r2SCAN predicts that RuCu5Al4 (P3m1) has a density of states within about 0.2 eV of the Fermi energy of 0.390 states/eV per atom, a degree of spin polarisation around EF of 1.43 % and a maximum spin magnetic moment on a single atom of 1.036 μB.
LDA predicts that nickel diselenide (P6_3mc, hexagonal) has a density of states within about 0.2 eV of the Fermi energy of 0.479 states/eV per atom, a polycrystalline shear modulus in the Voigt-Reuss-Hill approximation of 17.71 GPa, a Hill-averaged Young's modulus of 48.98 GPa, an elastic stiffness coefficient c11 of 154.7 GPa, an elastic stiffness coefficient c12 of 69.55 GPa and an elastic stiffness coefficient c13 of 37.90 GPa.